Simulation summary

## Bi2 P1 Sb1 Tl4 (space group #82), same cell size and shape as In₄SbPBi₂
r2SCAN results
density of electronic states g(E) within roughly 0.2 eV on either side of the Fermi level: 0.104 states/eV per atom

## Ag1 Au2 Zn1 (space group #123), at p = 4 GPa
HSE06 results
density of electronic states g(E) within roughly 0.2 eV on either side of the Fermi level: 0.243 states/eV per atom
average Fermi velocity: 11.29 10⁵ m/s

## As3 B1 In3 Sb1 (space group #160)
PBEsol results
density of electronic states g(E) within roughly 0.2 eV on either side of the Fermi level: 0.034 states/eV per atom
Hill-averaged shear modulus G_H: 30.35 GPa
Hill-averaged Young's modulus: 78.12 GPa
C11: 100.8 GPa
C12: 38.36 GPa
C13: 35.55 GPa

## Ag1 Ga1 Pd1 Pt1 (space group #139), -1% equibiaxial strain in (001)
PBEsol results
density of electronic states g(E) within roughly 0.2 eV on either side of the Fermi level: 0.248 states/eV per atom
strain energy: 1.635 meV per atom
⟨σ_∥⟩ (tension positive): -1.666 GPa

## S2 Te4 Ti3 (space group #156)
r²SCAN+rVV10 results
remark: doubtful: the average over energy may be far from the value at the Fermi level itself, and can even change the other way
density of electronic states g(E) within roughly 0.2 eV on either side of the Fermi level: 0.405 states/eV per atom

## YPt2Cu3 (space group Imm2)
LDA results
density of electronic states g(E) within roughly 0.2 eV on either side of the Fermi level: 0.241 states/eV per atom

## In1 Ru1 Sc2 (space group #123), at p = 1 GPa
revTPSS results
density of electronic states g(E) within roughly 0.2 eV on either side of the Fermi level: 0.350 states/eV per atom
average Fermi velocity: 5.853 10⁵ m/s

## Ag1 Co2 Zr2 (space group #71), +1.5% equibiaxial strain in (001)
HSE06 results
remark: doubtful: it relaxed to a cell whose proportions differ from the given one's by over 8%
density of electronic states g(E) within roughly 0.2 eV on either side of the Fermi level: 0.563 states/eV per atom
spin polarization around the Fermi energy: -12.94 %
largest local spin magnetic moment μ_spin: 1.727 Bohr magnetons
strain energy: 3.489 meV per atom
⟨σ_∥⟩ (tension positive): 1.977 GPa

## Pd5 Sc1 Si1 (space group #123)
MS-PBEl results
density of electronic states g(E) within roughly 0.2 eV on either side of the Fermi level: 0.187 states/eV per atom

## Pt1 Se3 Ta1 Te1 (space group #8)
r²SCAN+D3(BJ) results
remark: doubtful: the average over energy may be far from the value at the Fermi level itself, and can even change the other way
density of electronic states g(E) within roughly 0.2 eV on either side of the Fermi level: 0.551 states/eV per atom

## Ag1 In1 Sr1 (space group #12)
PBEsol results
density of electronic states g(E) within roughly 0.2 eV on either side of the Fermi level: 0.576 states/eV per atom
Hill-averaged shear modulus G_H: 17.67 GPa
Hill-averaged Young's modulus: 46.98 GPa
ħω_p (directional average): 3.637 eV
orientation-averaged ρλ product: 20.83 10⁻¹⁶ Ω m²
Voigt-Reuss-Hill Poisson ratio ν_VRH: 0.329

## rock-salt mercuric oxide
LDA results
density of electronic states g(E) within roughly 0.2 eV on either side of the Fermi level: 0.392 states/eV per atom
average Fermi velocity: 3.219 10⁵ m/s

## Ag3 Ni1 (space group #123)
WC results
density of electronic states g(E) within roughly 0.2 eV on either side of the Fermi level: 0.618 states/eV per atom
average Fermi velocity: 4.587 10⁵ m/s

## Sc₂CH₂ (space group #164)
HSE06 results
density of electronic states g(E) within roughly 0.2 eV on either side of the Fermi level: 0.081 states/eV per atom

## MgSn2 (space group P-62m), on the lattice of MgIn2
PBEsol results
remark: doubtful
density of electronic states g(E) within roughly 0.2 eV on either side of the Fermi level: 0.459 states/eV per atom

## Lu1 O6 Sr2 W1 (space group #12)
r²SCAN+D3(BJ) results
density of electronic states g(E) within roughly 0.2 eV on either side of the Fermi level: 0.350 states/eV per atom

## Br6 Cu2 Mo1 (space group #148)
PBEsol+SOC results
density of electronic states g(E) within roughly 0.2 eV on either side of the Fermi level: 0.738 states/eV per atom
largest local spin magnetic moment μ_spin: 2.109 Bohr magnetons
max. abs. orbital moment on a single atom: 0.031 Bohr magnetons

## In3 Pd2 (space group #164)
rVV10 results
density of electronic states g(E) within roughly 0.2 eV on either side of the Fermi level: 0.338 states/eV per atom

## indium(I) selenide (space group #63), same cell size and shape as In₂Te
r2SCAN results
density of electronic states g(E) within roughly 0.2 eV on either side of the Fermi level: 0.289 states/eV per atom

## Al1 Co1 Ge1 (space group #129)
r2SCAN results
density of electronic states g(E) within roughly 0.2 eV on either side of the Fermi level: 0.327 states/eV per atom
spin polarization around the Fermi energy: 19.44 %
largest local spin magnetic moment μ_spin: 0.665 Bohr magnetons

## C1 Ge4 Sn3 (space group #156), at p = 6 GPa
r²SCAN+D3(BJ) results
density of electronic states g(E) within roughly 0.2 eV on either side of the Fermi level: 0.136 states/eV per atom

## Ir1 N2 Pb2 Rh1 (space group #47)
HISS results
density of electronic states g(E) within roughly 0.2 eV on either side of the Fermi level: 0.294 states/eV per atom

## Pt1 W1 (space group #51)
PBEsol results
density of electronic states g(E) within roughly 0.2 eV on either side of the Fermi level: 0.660 states/eV per atom
average Fermi velocity: 3.959 10⁵ m/s
Hill-averaged shear modulus G_H: 164.6 GPa
Hill-averaged Young's modulus: 423.1 GPa
Voigt-Reuss-Hill Poisson ratio ν_VRH: 0.285
isotropic aggregate V_P: 5.118 km/s

## Au1 Cu2 Mg1 (space group #119)
rSCAN results
density of electronic states g(E) within roughly 0.2 eV on either side of the Fermi level: 0.285 states/eV per atom
average Fermi velocity: 11.49 10⁵ m/s

## Mo2 Pt1 Ta1 (space group #40)
LDA (VWN) results
density of electronic states g(E) within roughly 0.2 eV on either side of the Fermi level: 1.083 states/eV per atom

## Mo1 P3 Ta1 W1 (space group #146)
r2SCAN results
density of electronic states g(E) within roughly 0.2 eV on either side of the Fermi level: 0.478 states/eV per atom

## Hf1 Ir2 Mg1 (space group #225)
r2SCAN results
density of electronic states g(E) within roughly 0.2 eV on either side of the Fermi level: 0.067 states/eV per atom

## Ni1 Pd4 (space group #71)
rVV10 results
density of electronic states g(E) within roughly 0.2 eV on either side of the Fermi level: 1.614 states/eV per atom
spin polarization around the Fermi energy: -60.74 %
largest local spin magnetic moment μ_spin: 0.929 Bohr magnetons

## Hf1 Hg1 Ti1 (space group #129), same cell size and shape as HfTiAg
HSE06 results
density of electronic states g(E) within roughly 0.2 eV on either side of the Fermi level: 0.659 states/eV per atom

## cubic perovskite strontium ferrate(IV), ε_[001] = +4.5%, uniaxial
LDA+U results
density of electronic states g(E) within roughly 0.2 eV on either side of the Fermi level: 0.268 states/eV per atom
spin polarization around the Fermi energy: 15.08 %
largest local spin magnetic moment μ_spin: 3.819 Bohr magnetons
strain energy: 13.85 meV per atom
uniaxial tensile stress (negative in compression): 8.965 GPa
measured: unstrained SrFeO3 (perovskite, Pm-3m): ordered moment 2.7 μB (for Fe, 77 K, helical spin structure)

## HfRhCo4 (space group F-43m)
PBEsol results
density of electronic states g(E) within roughly 0.2 eV on either side of the Fermi level: 1.285 states/eV per atom
spin polarization around the Fermi energy: -68.28 %
Hill-averaged shear modulus G_H: 92.11 GPa
Hill-averaged Young's modulus: 243.3 GPa
C11: 340.4 GPa
C12: 169.0 GPa

## copper germanium selenide (space group #44), same cell size and shape as Cu₂GeS₃
PBEsol results
density of electronic states g(E) within roughly 0.2 eV on either side of the Fermi level: 0.095 states/eV per atom